an extra O atom in amorphous Ti60Ni40, in one cell, at the most stable site, with nearby atoms Ti 2.09, Ti 2.09, Ti 2.12, Ti 2.13, Ti 2.14, Ti 2.17 Å away / r²SCAN (remark: a learned potential made the glass) / net Bader charge of the oxygen atom -1.45 e / approximate volume change per added O atom 1.5 Å³ / ΔM_cell on adding O -0.28 Bohr magnetons / maximum host-atom displacement d_max (found for titanium) 0.22 Å
anatase (TiO₂), substitutional Zn on the Ti site, net spin moment: 2 μB for charge +2, 1 μB for charge +1 / r²SCAN (remark: the same atoms are lower as another defect; one charge would lose its carrier to a band; such energies were too low in their lab check) / E_em for electron capture at q = +2 (vertical, if radiative) 1.55 eV
CdF₂(111) surface, reaction Cd* + pyridine(g) → Cd(py)* (py = pyridine) at a top Cd atom (originally bonded to 7 F), 1.50 nm² surface cell / rev-vdW-DF2//r2SCAN+rVV10 (remark: not checked against measurements) / ligand uptake energy (negative = exothermic) -0.95 eV
amorphous Ga-Zn-O with Ga:Zn = 1:1, Zn atom (neighbours O at 1.98, 1.98, 2.00, 2.15 and 2.25 Å; nearest metal Zn at 2.77 Å), defect-free quenched configuration #4 / r2SCAN ΔSCF (remark: not checked against measurements; a learned potential made the glass) / Zn 2p chemical shift in binding energy, referenced to the average of all Zn sites in the defect-free film -0.23 eV
Ru(0001), with a quarter layer of O in hcp hollows (2×2), band of the rock of CH3 bonded to Si (the highest in wavenumber of 3 such; 3 modes per cell) at the reacting site after the step SiMe3(NMe2) → SiMe3* + NMe2*, 1.0 nm² cell / GGA-PBEsol (remark: such values missed their lab check in r2SCAN+rVV10; the product may have lower forms) / harmonic band position averaged over modes with intensities as weights 822 1/cm
monoclinic HfO₂, La–La defect pair (La(Hf)–La(Hf)), charge -1, spin 1/2, about C1 symmetry, nucleus: Hf with 7 O at 2.06 to 2.20 Å, 2.16 Å from the atom with the most spin / HSE (remark: this charge is never the stable one) / net spin within the atom's Voronoi cell -0.015 electrons / net s-electron spin within the atom's projector augmented-wave sphere -0.001 electrons / integrated p spin density inside the atomic PAW sphere -0.001 electrons / integrated d spin density inside the atomic PAW sphere -0.015 electrons
a bilayer of boron phosphide on MoSSe (Se-Mo-S from the bottom) in AbA Ac stacking, sites lettered from the bottom, anions in capitals, strained to a common lattice / HSE06-D3(BJ) on r2SCAN+rVV10 geometries (remark: not checked against measurements; sensitive to the layer spacing, which this method didn't relax) / stacking energy relative to AbA Ba 40.32 meV per unit cell
initially bare GaN(10-10), after adsorbing 6.1 F per nm², reaction HF(g) → F(surface) + 1/2 H2(g), 0.99 nm² cell / HSE06//r2SCAN+rVV10 (remark: not checked against measurements; a rebuilt layer, which a real surface needn't reach) / integral reaction energy at this coverage, averaged from zero coverage -0.35 eV
wurtzite ZnO with Co on 33.3% of the cation sites, stress-free, one quasi-random Zn32Co16O48 cell / HSE (remark: this method missed its lab check; an electronic state is unsure) / computed band gap E_g (counting any defect levels) 1.89 eV
tetragonal ordered AlSb₀.₅As₀.₅ in #115, substitutional Li on the Al site, ordered compound, μ_i set to the pure elements / HSE (remark: not checked against measurements) / ΔH_f (E_F = E_VBM + E_g/2) 1.14 eV / q minimizing the formation energy E_f(q) at E_F = E_g/2 above the VBM -1 e / defect formation energy at the valence band maximum (q = 0) 1.41 eV / defect formation energy at the valence band maximum (q = -1) 1.81 eV / defect formation energy at the valence band maximum (q = -2) 2.52 eV
gas-phase reaction HfCpCl3 + cyclo[OSiH2OSiH2OSiH2] → Hf(OSiH2OSiH2OSiH2(cyclo[CHCHCHCHCH]))Cl3, second reactant: a molecular model of a siloxane ring of three Si; surface modeled: silica / PW6B95-D3(BJ)//ωB97X-D3(BJ) (remark: not checked against measurements; another of the model's groups binds in the highest saddle, which may lie too low) / enthalpy barrier at 298 K with respect to the free reactants on the singlet potential energy surface 134.9 kJ mol⁻¹
clean NiSi(010) surface (indexed in Pnma with b as the shortest axis), C atom (bonded to 3 H and N; one of 8 alike) of intact adsorbed Hf(NMe2)4, areal coverage of 0.44 per square nanometer / r2SCAN ΔSCF on r2SCAN+rVV10 geometries (remark: not checked against measurements; the thin slab distorts; the surface is metastable, as it has a lower form; partly dissociated, with a bond stretched by over 18%) / initial-state part of the C 1s shift (relative to C bonded to 3 H and N in gaseous Hf(NMe2)4, a mean over 8 such atoms, after adding the adsorbate-free surface's work function) 1.33 eV